DFT results

clean W(110), surface W atom (bonded to 10 W, and to C of the adsorbate; level with the adsorbate-free surface's top heavy atom) beside reacted SiMe2(NMe2)2 (split into C5H15N2Si (on W) and CH3 (on W)), surface coverage 0.88 nm⁻² by PBEsol ΔSCF on r2SCAN+rVV10 geometries (remark: its lab check passed, but had no case like this; other products may be lower) -> binding energy of the W 4f7/2 photoemission line (zero at the Fermi level, calibrated using one measured line) 31.20 eV, XPS chemical shift of W 4f7/2 from the substrate component -0.19 eV